{"formula": "LaNi2Ga2", "sg": "I4/mmm", "xc": "r²SCAN", "La 5d projected DOS at the Fermi level (states/eV per La atom)": 1.07, "La 4f projected DOS at the Fermi level (states/eV per La atom)": 0.095, "Ni 3d projected DOS at the Fermi level (states/eV per Ni atom)": 0.75, "Ga 4s projected DOS at the Fermi level (states/eV per Ga atom)": 0.057, "Ga 4p projected DOS at the Fermi level (states/eV per Ga atom)": 0.65}
{"formula": "BiMg2IrO8", "sg": "Cmmm", "xc": "r²SCAN", "Bi 6s projected DOS at the Fermi level (states/eV per Bi atom)": 0.003, "Bi 6p projected DOS at the Fermi level (states/eV per Bi atom)": 0.008, "Ir 5d projected DOS at the Fermi level (states/eV per Ir atom)": 0.56, "O 2p projected DOS at the Fermi level (states/eV per O atom)": 0.14}
{"formula": "DyNi2Si2", "sg": "I4/mmm", "xc": "r²SCAN", "Dy 5d projected DOS at the Fermi level (states/eV per Dy atom)": 0.66, "Ni 3d projected DOS at the Fermi level (states/eV per Ni atom)": 0.73, "Si 3p projected DOS at the Fermi level (states/eV per Si atom)": 0.32}
{"formula": "Zr2BiTe", "sg": "P21/c", "xc": "r2SCAN+rVV10", "Zr 4d projected DOS at the Fermi level (states/eV per Zr atom)": 1.02, "Bi 6s projected DOS at the Fermi level (states/eV per Bi atom)": 0.008, "Bi 6p projected DOS at the Fermi level (states/eV per Bi atom)": 0.18, "Te 5s projected DOS at the Fermi level (states/eV per Te atom)": 0.007, "Te 5p projected DOS at the Fermi level (states/eV per Te atom)": 0.085}
{"formula": "Co3O2F4", "sg": "P-1", "xc": "r2SCAN+U", "Co 3d projected DOS at the Fermi level (states/eV per Co atom)": 0.090, "O 2p projected DOS at the Fermi level (states/eV per O atom)": 0.052, "F 2p projected DOS at the Fermi level (states/eV per F atom)": 0.005}
{"formula": "Co4Ga3Sn", "sg": "R-3m", "xc": "r²SCAN", "Co 3d projected DOS at the Fermi level (states/eV per Co atom)": 0.38, "Ga 4s projected DOS at the Fermi level (states/eV per Ga atom)": 0.015, "Ga 4p projected DOS at the Fermi level (states/eV per Ga atom)": 0.11, "Sn 5s projected DOS at the Fermi level (states/eV per Sn atom)": 0.015, "Sn 5p projected DOS at the Fermi level (states/eV per Sn atom)": 0.14}
{"formula": "Ti4V3Mn5", "sg": "Amm2", "xc": "r²SCAN", "Ti 3d projected DOS at the Fermi level (states/eV per Ti atom)": 0.40, "V 3d projected DOS at the Fermi level (states/eV per V atom)": 0.43, "Mn 3d projected DOS at the Fermi level (states/eV per Mn atom)": 0.40}
{"formula": "Ba2NiSb2", "sg": "C2/m", "xc": "r2SCAN+rVV10", "Ba 5d projected DOS at the Fermi level (states/eV per Ba atom)": 0.26, "Ni 3d projected DOS at the Fermi level (states/eV per Ni atom)": 1.30, "Sb 5s projected DOS at the Fermi level (states/eV per Sb atom)": 0.015, "Sb 5p projected DOS at the Fermi level (states/eV per Sb atom)": 0.51}